Compound, Space group, Case, Functional, Remark, "g(EF), electronic density of states per atom at the Fermi level [states/(eV atom)]"
Ta, No. 229, "suspended 0.49 nm diameter [111]-oriented nanowire, 3 atoms in one repeat length", DFT (r2SCAN), "magnetic here, unlike the bulk, perhaps spuriously; functionals differ widely on its moments; another spin state competes", 1.22